Simulation summary

intermetallic SrRhSn4 (Cmcm); r²SCAN; mean Bader basin volume (Sr) 19.7 Å³; mean Bader basin volume (Rh) 22.0 Å³; mean Bader basin volume (Sn) 27.1 Å³
Mn2OF3 (Amm2); r2SCAN+U; mean Bader basin volume (Mn) 8.9 Å³; mean Bader basin volume (O) 14.1 Å³; mean Bader basin volume (F) 13.4 Å³
sodium lithium tin fluoride NaLiSnF6 (P-31c); r²SCAN; mean Bader basin volume (Na) 8.4 Å³; mean Bader basin volume (Li) 2.9 Å³; mean Bader basin volume (Sn) 9.3 Å³; mean Bader basin volume (F) 15.9 Å³
intermetallic MgIr2 (P6_3/mmc); r²SCAN; mean Bader basin volume (Mg) 5.8 Å³; mean Bader basin volume (Ir) 21.4 Å³
strontium tin germanide Sr4Sn5Ge2 (P2/m); r²SCAN; mean Bader basin volume (Sr) 21.1 Å³; mean Bader basin volume (Sn) 37.9 Å³; mean Bader basin volume (Ge) 30.5 Å³
C13H14N2O4 (P2_1); r2SCAN+rVV10; mean Bader basin volume (C) 8.5 Å³; mean Bader basin volume (H) 5.7 Å³; mean Bader basin volume (O) 16.2 Å³; mean Bader basin volume (N) 12.4 Å³
intermetallic CrRh3 (Pm-3m); r²SCAN; mean Bader basin volume (Cr) 9.6 Å³; mean Bader basin volume (Rh) 14.9 Å³
Zn2SbBr (I-42d); r2SCAN+rVV10; mean Bader basin volume (Zn) 18.8 Å³; mean Bader basin volume (Sb) 38.4 Å³; mean Bader basin volume (Br) 35.1 Å³
SrBi3Fe3TiO12 (R3); r2SCAN+U; mean Bader basin volume (Sr) 15.8 Å³; mean Bader basin volume (Bi) 17.6 Å³; mean Bader basin volume (Fe) 7.6 Å³; mean Bader basin volume (Ti) 7.0 Å³; mean Bader basin volume (O) 12.5 Å³
intermetallic Ga8Al (I4/mmm); r²SCAN; mean Bader basin volume (Ga) 18.2 Å³; mean Bader basin volume (Al) 15.1 Å³
CuScSnSe3 (Pnma); r²SCAN; mean Bader basin volume (Cu) 14.4 Å³; mean Bader basin volume (Sc) 10.9 Å³; mean Bader basin volume (Sn) 27.0 Å³; mean Bader basin volume (Se) 30.1 Å³
La2Cu3GaAl4 (P-4m2); r²SCAN; mean Bader basin volume (La) 22.4 Å³; mean Bader basin volume (Cu) 23.4 Å³; mean Bader basin volume (Ga) 24.2 Å³; mean Bader basin volume (Al) 12.8 Å³